DFT results

Q: What does r²SCAN+U+rVV10 give for PdMnO4 [#12]?
A: The electron affinity (EA) of a single layer is 6.32 eV, the single-layer thickness (outermost atoms, center to center) is 1.97 angstrom, the interlayer distance in the bulk crystal is 4.32 angstrom and the shortest interlayer contact distance d_min is 2.88 angstrom.

Q: What does r²SCAN+rVV10 give for In4Se3S [#31]?
A: The electron affinity (EA) of a single layer is 3.76 eV, the single-layer thickness (outermost atoms, center to center) is 6.50 angstrom, the interlayer distance in the bulk crystal is 9.69 angstrom and the shortest interlayer contact distance d_min is 3.78 angstrom.

Task: estimate the r²SCAN+rVV10 result for TlLiHPO3 [#5].
Answer: electron affinity (EA) of a single layer 1.29 eV, single-layer thickness (outermost atoms, center to center) 5.34 angstrom, interlayer distance in the bulk crystal 7.10 angstrom and shortest interlayer contact distance d_min 2.80 angstrom

Task: estimate the r²SCAN+rVV10 result for Pd2FeO6 [#162].
Answer: electron affinity (EA) of a single layer 6.83 eV, single-layer thickness (outermost atoms, center to center) 2.03 angstrom, layer strain upon isolation from the bulk -0.3 %, interlayer distance in the bulk crystal 4.24 angstrom and shortest interlayer contact distance d_min 2.83 angstrom

Q: What does r²SCAN+rVV10 give for RhPoAt [#12]?
A: The electron affinity (EA) of a single layer is 3.93 eV, the single-layer thickness (outermost atoms, center to center) is 3.25 angstrom, the interlayer distance in the bulk crystal is 6.23 angstrom and the shortest interlayer contact distance d_min is 3.95 angstrom.

Q: What does r²SCAN+U+rVV10 give for C2H7MnO8P [#14]?
A: The electron affinity (EA) of a single layer is 1.24 eV, the single-layer thickness (outermost atoms, center to center) is 8.62 angstrom, the interlayer distance in the bulk crystal is 7.76 angstrom and the shortest interlayer contact distance d_min is 1.54 angstrom.

Q: What does r²SCAN+rVV10 give for Nb2CaF12 [#5]?
A: The electron affinity (EA) of a single layer is 4.58 eV, the single-layer thickness (outermost atoms, center to center) is 7.22 angstrom, the interlayer distance in the bulk crystal is 9.60 angstrom and the shortest interlayer contact distance d_min is 2.80 angstrom.

Task: estimate the r²SCAN+rVV10 result for Na2TeI6 [#148].
Answer: electron affinity (EA) of a single layer 4.35 eV, single-layer thickness (outermost atoms, center to center) 3.52 angstrom, layer strain upon isolation from the bulk -0.2 %, interlayer distance in the bulk crystal 6.77 angstrom and shortest interlayer contact distance d_min 4.14 angstrom

Task: estimate the r²SCAN+rVV10 result for CdS2O3·2H2O [#14].
Answer: electron affinity (EA) of a single layer 1.98 eV, single-layer thickness (outermost atoms, center to center) 7.24 angstrom, interlayer distance in the bulk crystal 6.87 angstrom and shortest interlayer contact distance d_min 1.79 angstrom

Q: What does r²SCAN+rVV10 give for Bi2Sr2Se5 [#164]?
A: The electron affinity (EA) of a single layer is 4.92 eV, the single-layer thickness (outermost atoms, center to center) is 14.20 angstrom, the layer strain upon isolation from the bulk is -0.3 %, the interlayer distance in the bulk crystal is 16.91 angstrom and the shortest interlayer contact distance d_min is 3.69 angstrom.

Task: estimate the r²SCAN+rVV10 result for AuTeI [P21/c].
Answer: electron affinity (EA) of a single layer 4.83 eV, single-layer thickness (outermost atoms, center to center) 4.68 angstrom, interlayer distance in the bulk crystal 7.02 angstrom and shortest interlayer contact distance d_min 3.64 angstrom

Q: What does r²SCAN+rVV10 give for NbTe2 [#194]?
A: The electron affinity (EA) of a single layer is 5.10 eV, the net magnetic moment of the monolayer is 1 μB per formula unit, the single-layer thickness (outermost atoms, center to center) is 3.66 angstrom, the layer strain upon isolation from the bulk is -0.3 %, the interlayer distance in the bulk crystal is 6.90 angstrom and the shortest interlayer contact distance d_min is 3.91 angstrom.

Task: estimate the r²SCAN+rVV10 result for HgSr3Br8 [#166].
Answer: electron affinity (EA) of a single layer 4.90 eV, single-layer thickness (outermost atoms, center to center) 3.27 angstrom, layer strain upon isolation from the bulk -1.2 %, interlayer distance in the bulk crystal 6.07 angstrom and shortest interlayer contact distance d_min 3.81 angstrom

Task: estimate the r²SCAN+rVV10 result for Bi2Te3 [#160].
Answer: electron affinity (EA) of a single layer 4.39 eV, single-layer thickness (outermost atoms, center to center) 7.62 angstrom, layer strain upon isolation from the bulk -0.2 %, interlayer distance in the bulk crystal 10.71 angstrom and shortest interlayer contact distance d_min 3.99 angstrom

Task: estimate the r²SCAN+rVV10 result for CaBaSbI [#166].
Answer: electron affinity (EA) of a single layer 3.60 eV, single-layer thickness (outermost atoms, center to center) 11.89 angstrom, layer strain upon isolation from the bulk -1.2 %, interlayer distance in the bulk crystal 14.41 angstrom and shortest interlayer contact distance d_min 4.13 angstrom

Q: What does r²SCAN+U+rVV10 give for CaCo2Cl6 [C2/m]?
A: The electron affinity (EA) of a single layer is 4.35 eV, the single-layer thickness (outermost atoms, center to center) is 7.77 angstrom, the interlayer distance in the bulk crystal is 9.88 angstrom and the shortest interlayer contact distance d_min is 3.54 angstrom.

Q: What does r²SCAN+rVV10 give for NpO5Se [#11]?
A: The electron affinity (EA) of a single layer is 5.71 eV, the single-layer thickness (outermost atoms, center to center) is 3.22 angstrom, the interlayer distance in the bulk crystal is 5.26 angstrom and the shortest interlayer contact distance d_min is 2.87 angstrom.

Q: What does r²SCAN+rVV10 give for GaTe [#12]?
A: The electron affinity (EA) of a single layer is 3.90 eV, the single-layer thickness (outermost atoms, center to center) is 3.57 angstrom, the interlayer distance in the bulk crystal is 6.33 angstrom and the shortest interlayer contact distance d_min is 4.08 angstrom.

Task: estimate the r²SCAN+rVV10 result for TiPbO3 [#12].
Answer: electron affinity (EA) of a single layer 2.03 eV, single-layer thickness (outermost atoms, center to center) 5.24 angstrom, interlayer distance in the bulk crystal 7.08 angstrom and shortest interlayer contact distance d_min 2.92 angstrom

Q: What does r²SCAN+rVV10 give for Mg2Al2Te2Se3 [P-3m1]?
A: The electron affinity (EA) of a single layer is 2.92 eV, the single-layer thickness (outermost atoms, center to center) is 12.94 angstrom, the layer strain upon isolation from the bulk is 0.0 %, the interlayer distance in the bulk crystal is 16.57 angstrom and the shortest interlayer contact distance d_min is 4.31 angstrom.

Q: What does r²SCAN+rVV10 give for AlTe [#194]?
A: The electron affinity (EA) of a single layer is 3.49 eV, the single-layer thickness (outermost atoms, center to center) is 5.09 angstrom, the layer strain upon isolation from the bulk is 0.0 %, the interlayer distance in the bulk crystal is 8.70 angstrom and the shortest interlayer contact distance d_min is 4.30 angstrom.

Task: estimate the r²SCAN+rVV10 result for YNpBr6 [C2].
Answer: electron affinity (EA) of a single layer 3.91 eV, net magnetic moment of the monolayer 4 μB per formula unit, single-layer thickness (outermost atoms, center to center) 3.26 angstrom, interlayer distance in the bulk crystal 6.33 angstrom and shortest interlayer contact distance d_min 3.84 angstrom

Task: estimate the r²SCAN+rVV10 result for EuHI [#129].
Answer: electron affinity (EA) of a single layer 2.94 eV, net magnetic moment of the monolayer 7 μB per formula unit, single-layer thickness (outermost atoms, center to center) 5.69 angstrom, layer strain upon isolation from the bulk -1.3 %, interlayer distance in the bulk crystal 8.33 angstrom and shortest interlayer contact distance d_min 4.13 angstrom

Q: What does r²SCAN+U+rVV10 give for Mn3Sb2O4I4 [#64]?
A: The electron affinity (EA) of a single layer is 3.57 eV, the single-layer thickness (outermost atoms, center to center) is 4.26 angstrom, the interlayer distance in the bulk crystal is 6.80 angstrom and the shortest interlayer contact distance d_min is 3.93 angstrom.